## Sr<sub>2</sub>Pd<sub>3</sub>PtSn<sub>4</sub> (P-4m2)
r2SCAN results
volume per atom: 23.2 A^3/atom

## Mg<sub>4</sub>Au<sub>5</sub>Al (P4/mmm)
r2SCAN results
σ<sub>abs</sub>/V for a small spherical nanoparticle in water at λ = 400–700 nm: 7.2 μm²/μm³
σ<sub>abs</sub>/V for a small spherical nanoparticle in water at λ = 700–1350 nm: 2.2 μm²/μm³

## CoPd<sub>2</sub>Te<sub>2</sub> (Ibam)
HSE06 results
calculated band gap: 0.00 eV

## KAcSeS (R3m)
r2SCAN+rVV10 results
electric field gradient V<sub>zz</sub> at K: -0.57 ×10²¹ V/m²
EFG asymmetry parameter η at the K site: 0.00
size of the K NMR quadrupolar coupling C<sub>Q</sub>: 0.832 MHz
highest NQR transition frequency for K: 0.416 MHz
electric field gradient V<sub>zz</sub> at Ac: 11.8 ×10²¹ V/m²
EFG asymmetry parameter η at the Ac site: 0.00

## La<sub>2</sub>Ti<sub>3</sub>O<sub>9</sub> (C2/m)
r2SCAN shifted to the HSE06 gap results
direct absorption onset at α = 1 μm⁻¹: 3.75 eV
calculated onset–gap separation (E<sub>onset</sub> − E<sub>gap</sub>): 0.19 eV
direct absorption onset at α = 10 μm⁻¹: 4.43 eV
α<sub>dir</sub>(589 nm): 0.00 per μm
ideal solar cell efficiency for a 0.5 μm thick absorber with direct absorption only: 0.4 %

## Rb<sub>2</sub>Tl<sub>3</sub>PuO<sub>6</sub> (C2/m)
r2SCAN+U results
volume per atom: 20.4 A^3/atom

## inverse Heusler Mn<sub>2</sub>NiGe
r2SCAN results
Re(ε) at 633 nm: 6.8
imaginary part of the dielectric function at 633 nm: 15

## C<sub>16</sub>H<sub>12</sub>O<sub>4</sub>Sn (P-42<sub>1</sub>c)
r2SCAN+rVV10 results
electric field gradient V<sub>zz</sub> at Sn: 1.52 ×10²¹ V/m²
EFG asymmetry parameter η at the Sn site: 0.00
electric field gradient V<sub>zz</sub> at O: 13.5 ×10²¹ V/m²
EFG asymmetry parameter η at the O site: 0.01
size of the O NMR quadrupolar coupling C<sub>Q</sub>: 8.39 MHz
highest NQR transition frequency for O: 2.52 MHz

## CaZnTi2O6 (C2/c)
r2SCAN results
volume per atom: 13.7 A^3/atom

## cubic Laves phase CaPd<sub>2</sub>
r2SCAN results
remark: metallic, and in good metals electrons carry most of the heat
electronic thermal conductivity κ<sub>e</sub> at 300 K estimated using the Wiedemann-Franz law: 36 W/(m K)
bulk-to-shear modulus ratio: 2.64
speed of longitudinal sound waves: 4.60 km s⁻¹
transverse elastic wave velocity v<sub>t</sub>: 2.31 km s⁻¹
mean sound velocity v<sub>m</sub>: 2.59 km s⁻¹
Θ<sub>D</sub>: 290 K
minimum lattice thermal conductivity: 0.73 W/(m K)

## Rb<sub>2</sub>RuTe<sub>3</sub>O<sub>12</sub> (R-3m)
r2SCAN results
electric field gradient V<sub>zz</sub> at Rb: 0.58 ×10²¹ V/m²
EFG asymmetry parameter η at the Rb site: 0.00
size of the Rb NMR quadrupolar coupling C<sub>Q</sub>: 1.86 MHz
highest NQR transition frequency for Rb: 0.930 MHz
electric field gradient V<sub>zz</sub> at Ru: -15.3 ×10²¹ V/m²
EFG asymmetry parameter η at the Ru site: 0.00

## La2MgZn (P4/mmm)
r2SCAN results
σ<sub>abs</sub>/V for a small spherical nanoparticle in water at λ = 400–700 nm: 20 μm²/μm³
σ<sub>abs</sub>/V for a small spherical nanoparticle in water at λ = 700–1350 nm: 4.8 μm²/μm³

## V6GeSi (Pm-3)
r2SCAN results
absorptive part of the interband relative permittivity at 3 eV: 21
absorptive part of the interband relative permittivity at 5 eV: 8.0

## C<sub>12</sub>H<sub>9</sub>Ag<sub>3</sub>As<sub>2</sub>N<sub>2</sub>O<sub>12</sub> (P-1)
r2SCAN+rVV10 results
average Bader volume of Ag: 19.7 Å^3
average Bader volume of C: 10.3 Å^3
average Bader volume of As: 8.9 Å^3
average Bader volume of O: 15.7 Å^3
average Bader volume of N: 7.0 Å^3
average Bader volume of H: 4.3 Å^3

## 4H-BaCrO<sub>3</sub> (P6<sub>3</sub>/mmc)
HSE06 results
calculated direct gap E<sub>g</sub>^dir: 0.42 eV

## Sc8Zr (Fmm2)
r2SCAN results
on-site magnetic moment m_Zr: -0.04 μ_B